Computed values

crystal; case; method; remark; result
the aqueous equilibrium [Fe(H2O)6]³⁺ + C2H2N3⁻ ⇌ [Fe(C2H3N3)(OH)(H2O)4]²⁺ + H2O; ligand, in any protonation state: 1,2,4-triazole; ωB97M-V/SMD//B3LYP-D4 with no outer waters; "this method missed its lab check; the method's mean absolute error on like measurements is 8.1 log units"; "log₁₀ K_bind (25 °C) 23.1; standard Gibbs energy of reaction (Δ_rG°) at 25 °C -131.8 kJ/mol"
displacement of 2 H2O from [Pt(H2O)4]²⁺(aq) by C5H7O2⁻(aq) to form [Pt(C5H7O2)(H2O)2]⁺(aq); ligand, in any protonation state: acetylacetonate; r2SCAN-D4/SMD//B3LYP-D4 with 12 explicit outer waters; "the same calculation in ωB97M-V/SMD missed its lab check; the method's mean absolute error on like measurements is 1.9 log units"; log₁₀ K_bind (25 °C) 15.7
reaction [Fe(H2O)6]³⁺ + C3H2O4²⁻ ⇌ [Fe(C3H2O4)(H2O)4]⁺ + 2 H2O in aqueous solution; ligand, in any protonation state: malonate; ωB97M-V/SMD//B3LYP-D4 with 12 explicit outer waters; "this method missed its lab check; the method's mean absolute error on like measurements is 1.8 log units"; "log₁₀ K_bind (25 °C) 12.4; standard Gibbs energy of reaction (Δ_rG°) at 25 °C -70.7 kJ/mol"
formation of [Ce(HO2)3(H2O)4]⁺ from [Ce(HO2)2(H2O)5]²⁺ and HO2⁻ with release of H2O in aqueous solution; ligand, in any protonation state: peroxide; PBE0-D3(BJ)/SMD//B3LYP-D4 with no outer waters; "the same calculation in ωB97M-V/SMD missed its lab check; the method's mean absolute error on like measurements is 8.8 log units"; log₁₀ K_bind (25 °C) 20.0
[CuF3(H2O)]⁻ + F⁻ = [CuF4]²⁻ + H2O (aqueous); -; LC-ωPBE-D3(BJ)/SMD//B3LYP-D4 with no outer waters; "the same calculation in ωB97M-V/SMD missed its lab check; the method's mean absolute error on like measurements is 8.8 log units"; log₁₀ K_bind (25 °C) 6.4
the aqueous equilibrium [Zn(CH2N5)(H2O)5]⁺ + CH2N5⁻ ⇌ [Zn(CH2N5)2(H2O)4] + H2O; ligand, in any protonation state: 5-aminotetrazolate; LC-ωPBE-D3(BJ)/SMD//B3LYP-D4 with no outer waters; "the same calculation in ωB97M-V/SMD missed its lab check; the method's mean absolute error on like measurements is 8.8 log units"; log₁₀ K_bind (25 °C) 5.4
formation of [Cu(C3H4N2)2]⁺ from [Cu(C3H4N2)(H2O)3]⁺ and C3H4N2 in water with loss of 3 H2O; ligand, in any protonation state: pyrazole; DLPNO-CCSD(T)/CBS//B3LYP-D4 plus ωB97M-V/SMD solvation with no outer waters; "the same calculation in ωB97M-V/SMD missed its lab check; the method's mean absolute error on like measurements is 9.5 log units"; log₁₀ K_bind (25 °C) 9.1
the aqueous equilibrium [Pb(H2O)6]²⁺ + H3SiO4⁻ ⇌ [Pb(H3SiO4)(H2O)3]⁺ + 3 H2O; ligand, in any protonation state: silicate; PBE0-D3(BJ)/SMD//B3LYP-D4 with no outer waters; "the same calculation in ωB97M-V/SMD missed its lab check; the method's mean absolute error on like measurements is 8.8 log units"; log₁₀ K_bind (25 °C) 13.4